DFT results

Calculations on ZrRuBr6 [P31m] with LDA yield a conduction-band effective mass of 1.41 m₀. With MS-B86bl, we obtain for TlK4CuO2S [P4/mmm] a conduction-band effective mass of 0.50 m₀. Calculations on MgBe2F6 [P-31m] with PBEsol yield a conduction-band effective mass of 0.59 m₀. Calculations on GaAl2BN4 [I-42m] with vdW-DF2 yield a conduction-band effective mass of 0.38 m₀. With PBEsol, we obtain for Na2MgBrClI2 [Immm] a conduction-band effective mass of 0.47 m₀. With N12, we obtain for RbHgAlF6 [P312] a conduction-band effective mass of 0.96 m₀. Calculations on Pb3Cd2S5 [R-3m] with rev-vdW-DF2 (remark: doubtful) yield a conduction-band effective mass of 0.19 m₀. With SG4, we obtain for CsCd4P2As [P4/mmm] (remark: doubtful) a conduction-band effective mass of 0.33 m₀. With r2SCAN+D3(BJ)-ATM, we obtain for CaSnN2 [I-42d] a conduction-band effective mass of 0.27 m₀. With WC, we obtain for Sc2BaSnO6 [R3] a conduction-band effective mass of 0.51 m₀. Calculations on Ga3SnCN3 [Pm] with AM05 yield a conduction-band effective mass of 0.14 m₀. With r2SCAN, we obtain for LiLu2TaO6 [P21/c] a conduction-band effective mass of 1.33 m₀.